DFT results

Crystal  Space group  Theory  Result
Co1 Cu1  P4/mmm, tetragonal  PBEsol  electron-phonon resistivity at 300 K along the direction of highest conductivity 2.73 micro-ohm cm; average current spin polarisation with electron–phonon scattering alone 89 %; magnitude of the mean spin polarization P of the phonon-limited conductivity 89 %; phonon-limited current spin polarization P, maximized over direction 93 %
Y2PPo  R-3m  PBEsol  electron-phonon resistivity at 300 K along the direction of highest conductivity 20.31 micro-ohm cm; resistivity anisotropy ρ_max/ρ_min 4.14; resistivity due to phonon scattering at 77 K, calculated with Ziman's formula 4.28 micro-ohm cm; temperature coefficient of the phonon-limited resistivity at 300 K 0.365 % per K; τ_Drude(300 K) 13.6 fs; Drude plasma frequency ω_p from PBEsol 3.64 eV